{"compound": "BaCu2S2", "space_group": "I4/mmm", "system": "+3.6% shear strain between [001] and [100]", "method": "GGA-PBEsol", "energy relative to the unstrained cell [meV/atom]": 2.327, "shear stress [GPa]": 1.134}
{"compound": "GeAsSe", "space_group": "Pnna", "system": "+1.5% biaxial strain in the (001) plane", "method": "PET-MAD-S 1.6+D3(BJ) (machine-learned potential)", "energy relative to the unstrained cell [meV/atom]": 3.112, "mean in-plane stress, positive in tension [GPa]": 1.272}
{"compound": "PuO", "space_group": "R-3m, no. 166", "system": "+0.8% uniaxial strain along [1-100]", "method": "MACE-MPA-0 (machine-learned potential)", "remark": "doubtful", "energy relative to the unstrained cell [meV/atom]": 0.462, "uniaxial stress, positive in tension [GPa]": 1.224}
{"compound": "Co4Al3Ge", "space_group": "Pmmm", "system": "-3% uniaxial strain along [001]", "method": "PET-OMat-S (machine-learned potential)", "energy relative to the unstrained cell [meV/atom]": 4.554, "uniaxial stress, positive in tension [GPa]": -4.008}
{"compound": "RbScGaF7", "space_group": "Amm2, no. 38", "system": "+2.4% uniaxial strain along [001], other dimensions held", "method": "GGA-PBEsol", "energy relative to the unstrained cell [meV/atom]": 1.799, "uniaxial stress, positive in tension [GPa]": 2.459}
{"compound": "antiperovskite Ca3SnO", "system": "-0.75% biaxial strain in the (110) plane", "method": "GGA-PBEsol", "energy relative to the unstrained cell [meV/atom]": 1.263, "mean in-plane stress, positive in tension [GPa]": -1.104}
{"compound": "In4AlP2Sb3", "space_group": "C2, no. 5", "system": "+5.4% shear strain between [001] and [010]", "method": "GGA-PBEsol", "energy relative to the unstrained cell [meV/atom]": 9.241, "shear stress [GPa]": 1.880}
{"compound": "Au3Mg", "space_group": "I4/mmm", "system": "+2% uniaxial strain along [001], other dimensions held", "method": "MACE-MPA-0 (machine-learned potential)", "energy relative to the unstrained cell [meV/atom]": 2.925, "uniaxial stress, positive in tension [GPa]": 2.570}
{"compound": "Ti2NbVO8", "space_group": "P2/m, no. 10", "system": "+1% biaxial strain in the (001) plane", "method": "MACE-MPA-0 (machine-learned potential)", "energy relative to the unstrained cell [meV/atom]": 1.758, "mean in-plane stress, positive in tension [GPa]": 2.491}
{"compound": "Sr4Ag3Sn", "space_group": "Pmm2, no. 25", "system": "+3% biaxial strain in the (001) plane, other dimensions held", "method": "CHGNet 0.3.0 (machine-learned potential)", "energy relative to the unstrained cell [meV/atom]": 9.727, "mean in-plane stress, positive in tension [GPa]": 1.515}
{"compound": "Ti4VGe3", "space_group": "I4/mcm", "system": "+2.4% uniaxial strain along [110], other dimensions held", "method": "PET-OMAD-S (machine-learned potential)", "energy relative to the unstrained cell [meV/atom]": 7.234, "uniaxial stress, positive in tension [GPa]": 6.213}
{"compound": "hexagonal WO3", "space_group": "P6/mmm, no. 191", "system": "+1.12% shear strain between [1-100] and [0001]", "method": "GGA-PBEsol", "energy relative to the unstrained cell [meV/atom]": 0.355, "shear stress [GPa]": 0.667}
{"compound": "tetragonal SrHfO3", "space_group": "I4/mcm", "system": "+1.5% uniaxial strain along [110], other dimensions held", "method": "PET-MAD-S 1.6 (machine-learned potential)", "energy relative to the unstrained cell [meV/atom]": 2.798, "uniaxial stress, positive in tension [GPa]": 4.327}
{"compound": "C5H4N2O2", "space_group": "P21/m", "system": "-1% uniaxial strain along [010]", "method": "r2SCAN+D3(BJ)", "energy relative to the unstrained cell [meV/atom]": 0.077, "uniaxial stress, positive in tension [GPa]": -0.252}
{"compound": "kyanite (Al2SiO5)", "space_group": "P-1", "system": "+3% uniaxial strain along [010], other dimensions held", "method": "GGA-PBEsol", "remark": "doubtful: two programs disagree under PBEsol", "energy relative to the unstrained cell [meV/atom]": 8.323}
{"compound": "InAl2GaSb3As", "space_group": "Pm, no. 6", "system": "+1% biaxial strain in the (001) plane", "method": "SG4", "energy relative to the unstrained cell [meV/atom]": 1.757, "mean in-plane stress, positive in tension [GPa]": 0.994}
{"compound": "In3AuAl3Ge2", "space_group": "P-62m, no. 189", "system": "-2.4% biaxial strain in the (10-10) plane", "method": "r²SCAN", "remark": "doubtful", "energy relative to the unstrained cell [meV/atom]": 5.722}
{"compound": "orthorhombic Cu3Ge", "system": "+2% uniaxial strain along [100], other dimensions held", "method": "PET-MAD-S 1.6 (machine-learned potential)", "energy relative to the unstrained cell [meV/atom]": 2.732, "uniaxial stress, positive in tension [GPa]": 3.442}
{"compound": "L12 PdCu3", "space_group": "Pm-3m, no. 221", "system": "+2% uniaxial strain along [001]", "method": "EAM (force field)", "energy relative to the unstrained cell [meV/atom]": 0.597, "uniaxial stress, positive in tension [GPa]": 0.800}
{"compound": "TaFeGa5", "space_group": "P4/mmm", "system": "-0.75% biaxial strain in the (001) plane", "method": "LDA", "energy relative to the unstrained cell [meV/atom]": 0.858, "mean in-plane stress, positive in tension [GPa]": -1.493}
{"compound": "CaZrSiGeO7", "space_group": "P1", "system": "-0.8% biaxial strain in the (001) plane", "method": "PET-OMat-S (machine-learned potential)", "energy relative to the unstrained cell [meV/atom]": 1.106, "mean in-plane stress, positive in tension [GPa]": -1.665}
{"compound": "MnAg2", "space_group": "C2/m, no. 12", "system": "+1% biaxial strain in the (010) plane", "method": "PET-OMat-S (machine-learned potential)", "energy relative to the unstrained cell [meV/atom]": 0.699, "mean in-plane stress, positive in tension [GPa]": 0.661}
{"compound": "Sb4Te3", "space_group": "R-3m, no. 166", "system": "-3% uniaxial strain along [11-20]", "method": "GGA-PBEsol", "remark": "doubtful: it relaxed to a cell whose proportions differ from the given one's by over 8%", "energy relative to the unstrained cell [meV/atom]": 4.467, "uniaxial stress, positive in tension [GPa]": -1.450}
{"compound": "Al4Zr2C5", "space_group": "R-3m", "system": "-1.5% biaxial strain in the (10-10) plane", "method": "MACE-MPA-0 (machine-learned potential)", "energy relative to the unstrained cell [meV/atom]": 6.284, "mean in-plane stress, positive in tension [GPa]": -5.582}